Calculated properties

| Formula | System | Functional | Cl-C distance at the transition state (a bond that the reaction breaks) [Å] | Lower bound on the transition state's imaginary frequency [cm-1] |
|---|---|---|---|---|
| clean InAs(110) surface | etch step CH3Cl(g) → CH3 (on 1 As) + Cl (on 1 In) (CH3Cl breaking its C-Cl bond), 1.57 nm² cell | r2SCAN+rVV10 | 2.20 | 415 |